ThTe3 (P21/m): calculated and measured properties

Density
- calculated, vdW-DF-cx: 7.45 g/cm³
- calculated, rev-vdW-DF2: 7.26 g/cm³
- calculated, r2SCAN+D4: 7.06 g/cm³
- calculated, r2SCAN+D3(BJ): 7.125 g/cm³
- calculated, HSE06+D3: 7.74 g/cm³
- calculated, optB88-vdW: 7.08 g/cm³
- calculated, r2SCAN+rVV10: 7.15 g/cm³
- lab: 7.4 g/cm³ (ZrSe3 type, monoclinic, measured density, direct density measurement)
- lab: 7.44 g/cm³ (monoclinic, X-ray)